Calculated properties

Calculations on a N substitutional on O (NO) (site 5 of 5) in Ba4HfO12TiZr2 (space group I4mm) (4.17% N-doped) with mBJ yield a net spin magnetization integrated over the cell of 1 Bohr magnetons and a largest atomic spin magnetic moment of 0.548 Bohr magnetons.

Calculations on a (010) surface slab of O2Si (thickness ≈ 9 Å, Se substituted for the outermost O) with PBE yield a VBM depth below vacuum of 5.7 eV.